Calculated properties

Within optB88-vdW on rev-vdW-DF2 geometries, an ordered monolayer of C6H6O (R-OH → RO* + ½ H2, R = phenyl) on bare (111)-oriented nickel surface (3.85 molecules per square nanometre, with 2 in the computational cell) (remark: not checked against measurements; a ring has leant over, and binds through its carbons) is found to have a per-molecule reaction energy ΔEr (from the uncoated surface and gaseous reactant, ΔEr < 0 favorable) of -1.20 eV. The Ca_Ga–Zr_Ga complex in beta-Ga2O3 (charge +1, spin 1/2, on the Ga site with 6 O at a mean 2.00 Å and the Ga site with 6 O at a mean 2.00 Å, about C1 symmetry, nucleus: O with 2 Ga at 1.91 to 2.07 Å and 1 Ca at 2.29 Å, with the most spin) was studied in DD-PBE0 on HSE06 geometries, where its ¹⁷O isotropic hyperfine coupling constant equals -56.4 MHz, its ¹⁷O anisotropic HFCC A_aniso (A∥ = A_iso + 2A_aniso) equals -127 MHz, its ¹⁷O NQCC equals -14.3 MHz and its Voronoi spin population of the atom equals 0.858 electrons. interstitial H near the interface of GeO2 on Ge(110) (5.6 Å into the amorphous GeO2 from interface 2, bonded to 1 O at charge +1, bonded to 1 O at charge -1) was studied in HSE06 (remark: one site in one model; a metastable level; its rebonding leaves an atom further out short of a bond; the H stays a proton, with its electrons on the stack's own atoms; this method missed its lab check), where its Fermi energy relative to the Ge VBM at which charge states 0 and -1 are equally stable equals 0.37 eV, its EC − Et (0/-1, Ge) equals 0.29 eV, its Et − Ev (0/-1), a-GeO2 equals 3.68 eV and its trap level (0/-1) below EC of a-GeO2 equals 1.50 eV. A V_Ti center in antiferrodistortive SrTiO3 (M_tot = 0 μ_B at q = -2, M_tot = 1 μ_B at q = -3, metastable state at q = -2) was studied in r²SCAN (remark: one charge is never the lowest (negative U); one vibration describes it poorly; depends on the cell's size; may include a distortion of the host itself; from an extrapolated curve; such values missed their lab check), where its S (q = -2, from the q = -3 geometry) equals 55 and its S (q = -3, from the q = -2 geometry) equals 140.